Simulation summary

## NbTaTi2C3 (Cm), 1/1 SL
PBEsol results
formation energy per atom: -0.81 eV/atom

## AuAgCa4O6 (C2/m), 1/1 SL
r2SCAN results
formation energy per atom: -2.20 eV/atom

## titanium mononitride (P-62m)
SevenNet-l3i5 (machine-learned potential) results
formation energy per atom: -1.42 eV/atom
experimental value: TiN (Fm-3m): formation enthalpy -337.86 kJ/mol (298 K)

## TaRh (Pmma)
r2SCAN results
formation energy per atom: -0.47 eV/atom

## NiTi2ZrSi4 (Pm)
PBEsol results
formation energy per atom: -0.62 eV/atom

## RbAlAs (C2/m)
HSE06 results
formation energy per atom: -0.53 eV/atom

## CoNiFeCu (Pmm2), 1 + 1 superlattice
PET-OMat-S (machine-learned potential) results
formation energy per atom: 0.06 eV/atom

## B19 IrW (Pmma)
PBEsol results
formation energy per atom: -0.31 eV/atom

## AuCuPt2Ba4 (R3m), 2/2 SL
rVV10 results
remark: doubtful: it includes the strain energy of another functional's geometry
formation energy per atom: -0.53 eV/atom

## MgAgP (P4/nmm)
LDA results
remark: doubtful: it includes the strain energy of another functional's geometry
formation energy per atom: -0.25 eV/atom

## Co2Nb2SiGe (P21/m), 2/2 SL
BEEF-vdW results
remark: doubtful: it includes the strain energy of another functional's geometry
formation energy per atom: -0.58 eV/atom

## Sc2CdO (R-3m)
r2SCAN results
formation energy per atom: -1.70 eV/atom